Q: What does r2SCAN on HSE06 geometries give for Mg on Al's site next to Mg on Al's site in α-Al2O3 in R-3c (charge 0, spin 1, about Ci symmetry, nucleus: Mg with 6 O at 1.90 to 2.25 Å, part of the defect, 2.01 Å from the atom with the most spin, mean of 2 alike)?
A: The e²qQ/h for ²⁵Mg is -6.98 MHz and the site spin magnetisation (Voronoi-cell integration) is 0.001 electrons.

Q: What does r2SCAN on HSE06 geometries give for a substitutional nickel impurity at the magnesium site (Ni<sub>Mg</sub>) in rock-salt MgO (charge +1, spin 1/2, about D4h symmetry, nucleus: Mg with 6 O at 2.08 to 2.11 Å, 4.23 Å from the atom with the most spin, mean of 2 alike)?
A: The e²qQ/h for ²⁵Mg is 0.28 MHz and the site spin magnetisation (Voronoi-cell integration) is 0.006 electrons.

Task: estimate the DD-PBE0 on HSE06 geometries result for a substitutional magnesium impurity at the gallium site paired with a substitutional aluminum impurity at the gallium site (Mg<sub>Ga</sub>–Al<sub>Ga</sub>) in wurtzite GaN in P6<sub>3</sub>mc, #186 (charge 0, spin 1/2, about C1 symmetry, nucleus: Mg with 4 N at 2.04 to 2.05 Å, part of the defect, 2.05 Å from the atom with the most spin) (remark: may not be the lowest state of this charge; not fully relaxed; the cell is far too small for this state).
Answer: e²qQ/h for ²⁵Mg -1.14 MHz and site spin magnetisation (Voronoi-cell integration) 0.001 electrons

Task: estimate the PBEsol on HSE06 geometries result for a substitutional magnesium impurity at the silicon site (Mg<sub>Si</sub>) in beta-SiC (3C polytype, charge -1, spin 1/2, about C3v symmetry, nucleus: Mg with 4 C at 2.06 to 2.20 Å, part of the defect, 2.2 Å from the atom with the most spin).
Answer: e²qQ/h for ²⁵Mg 15.5 MHz and site spin magnetisation (Voronoi-cell integration) 0.046 electrons

Q: What does PBEsol on HSE06 geometries give for Mg on Al's site next to Si on Al's site in wurtzite AlN in P63mc (charge +1, spin 1/2, about C1 symmetry, nucleus: Mg with 4 N at 1.98 to 2.24 Å, part of the defect, 2.24 Å from the atom with the most spin)?
A: The e²qQ/h for ²⁵Mg is 16.5 MHz and the site spin magnetisation (Voronoi-cell integration) is 0.018 electrons.

Task: estimate the DD-PBE0 on HSE06 geometries result for a substitutional oxygen impurity at the nitrogen site paired with a substitutional magnesium impurity at the boron site (O<sub>N</sub>–Mg<sub>B</sub>) in hexagonal BN (at the measured lattice, charge -1, spin 1/2, about Cs symmetry, nucleus: Mg with 3 N at 1.92 to 2.29 Å and 1 O at 2.01 Å, part of the defect, 2.39 Å from the atom with the most spin).
Answer: e²qQ/h for ²⁵Mg 15.8 MHz and site spin magnetisation (Voronoi-cell integration) 0.168 electrons